Calculated properties

* Zn4S2TeSe (P-4m2), SL with (m, n) = (2, 2): PET-OMat-S (machine-learned potential) formation enthalpy -0.7 eV/atom
* W2HfTiO8 (Pmma), SL with (m, n) = (2, 2): PBEsol (remark: doubtful: it includes the strain energy of another functional's geometry) formation enthalpy -2.5 eV/atom